Calculated properties

Formula, Symmetry, System, Theory, Result, experimental value
AuLi2, Immm, -, r²SCAN, ρ 7.801 g cm⁻³, -
BaCa3O4, Cmmm, at 3 GPa, r²SCAN, calculated band gap Eg 3.17 eV, -
Ni3Pt, P63/mmc, -, DFT-LDA, total magnetic moment per atom 0.58 μ_B/atom, Ni0.75Pt0.25 (alloy): saturation moment per atom 0.44 μB
HfNb2MoAs4, Pmm2, -, GGA-PBEsol, ΔHf -0.69 eV atom⁻¹, -
B7PAs2Sb4, R3m, -, GGA-PBEsol, calculated band gap Eg 0.39 eV, -
Ag2ZnSnS2Te2, Aem2, -, MACE-MPA-0 (machine-learned potential), highest Γ-point phonon frequency of the simulation cell 274.8 1/cm; total-energy difference E − E(ordered Fmm2) 65.69 meV per atom, -
MgLi2SnS4, P-42m, -, evGW@r2SCAN, calculated Eg^dir 4.277 eV, -
NaLaIn2Cl6, R3, -, GGA-PBEsol, B0 16 GPa, -